Computed values

MS2 gives the (100) surface of AgSbS2 [P4mm] (11.0 Å film) (remark: doubtful: it includes the strain energy of another functional's geometry) an E_surf of 0.1 J/m2. PBEsol gives neutral interstitial Ce in tetragonal CePdAl3 (calculated in a cell of 25 atoms) (remark: doubtful) a M_tot per cell of 0.129 μB. MS1 gives tetragonal zirconium telluride Zr5Te4 [I4/m, tetragonal] a mean density of states in a window of roughly ±0.4 eV centred on EF of 0.640 states/eV per atom. HSE12s gives the (11-20) face of trigonal intermetallic TiTaW [P3m1, trigonal] (9.0-Å-thick slab) a mean density of states in a window of roughly ±0.2 eV centred on EF of 0.824 states/eV per atom. B3PW91 predicts that Pb incorporated on the Al sublattice (site 2 of 2) in tetragonal zinc aluminum telluride ZnAl2Te4 [I-4, tetragonal] (1 out of 10) has a computed largest energy gap near the Fermi level of 1.176 eV, a M_tot per cell of 1 μB and a highest spin moment of any atom of 0.155 μB. r2SCAN gives Pd incorporated on the Ta sublattice in monoclinic zinc tantalum oxide Zn3Ta2O8 [C2/c, monoclinic] (1 out of 4) an energy of substitution of 10.8 eV. PBEsol gives Pt incorporated on the Rh sublattice in tetragonal intermetallic Y2IrRh [P4/mmm, tetragonal] (1 out of 8) an energy of substitution of -0.7 eV. HSE12 gives the (0001) face of rhombohedral magnesium manganese fluoride MgMn2F6 [R-3, rhombohedral] (20.3-Å-thick slab) a magnetic moment per atom of 1.1 μ_B/atom. HSE06 predicts that Bi incorporated on the As sublattice in rhombohedral lithium strontium arsenide Li4SrAs2 [R-3m, rhombohedral] (1 out of 14) has a computed largest energy gap near the Fermi level of 1.435 eV and a computed energy gap between occupied and unoccupied states of 1.435 eV. r2SCAN gives Ag substituting for Ti in ZrTiCu [P4/nmm] (1 in 8) an energy of substitution of 1.4 eV. LDA predicts that the (11-20) face of trigonal calcium silver sulfide CaAg2S2 [P-3m1, trigonal] (4.1-Å-thick slab) has a computed bandgap energy of 1.1 eV. SevenNet-l3i5 (machine-learned potential) gives triclinic intermetallic Co3NiPt4 [P1, triclinic] a shear modulus (VRH average) of 63.27 GPa, an E_VRH of 174.4 GPa, a highest Gamma-point phonon wavenumber of the calculated cell of 279.1 cm^-1, a νH of 0.378, an isotropic aggregate VP of 4.531 km/s and a transverse sound velocity vt of the polycrystalline aggregate of 2.005 km/s. r2SCAN gives orthorhombic intermetallic CaMg4Rh [Pmma, orthorhombic] a unit-cell parameter a of 8.678 angstrom, a b lattice parameter of 4.244 angstrom and a c-axis lattice parameter of 7.505 angstrom. r2SCAN+SOC gives the (1 0 0) face of tetragonal intermetallic Ti6RhCu [I4/mmm, tetragonal] (10.6-Å-thick slab) a work function of 4.1 eV. HSE12s predicts that the (11-20) surface of YCr2O6 [P-31m] (9.8 Å film) has a computed bandgap energy of 2.6 eV. HSEsol gives the (1 0 1) face of tetragonal intermetallic RhAuIn4 [P4/mmm, tetragonal] (11.1-Å-thick slab) a work function of 4.1 eV. EAM (force field) predicts that the (1 1 0) face of cubic intermetallic Ti2MoPd [Fm-3m, cubic] (11.0-Å-thick slab) has an E_surf of 1.5 J/m2. PET-OMAD-S (machine-learned potential) gives the (1 0 0) face of orthorhombic IrSbS [Pca21, orthorhombic] (9.0-Å-thick slab) an E_surf of 1.2 J/m2. PBEsol predicts that the (1 1 0) face of cubic sodium calcium phosphide NaCaP [F-43m, cubic] (19.0-Å-thick slab) has an electron affinity of 2.5 eV. r2SCAN gives the (100) surface of MgNd2Ni2 [P4/mbm] (3.7 Å film) (remark: doubtful: the result may have an error that comes from the set-up or the analysis) a highest spin moment of any atom of 3.399 μB. HSE06 gives monoclinic Sr3SeTeS [C2/m, monoclinic] a heat of formation of -2.1 eV/atom. MACE-MPA-0+D3(BJ) (machine-learned potential) predicts that monoclinic Y2STeSe [Cm, monoclinic] has a heat of formation of -1.8 eV/atom. r2SCAN gives a neutral vacant Ti site in tetragonal yttrium titanium niobium silicide Y2TiNbSi2 [P-4m2, tetragonal] (calculated in a cell of 24 atoms) a mean density of states in a window of roughly ±0.4 eV centred on EF of 0.716 states/eV per atom and a highest spin moment of any atom of 0.962 μB. HSE12 predicts that a neutral vacant Ge site in orthorhombic sodium gold germanide NaAuGe [Imm2, orthorhombic] (calculated in a cell of 24 atoms) has a mean density of states in a window of roughly ±0.4 eV centred on EF of 0.237 states/eV per atom.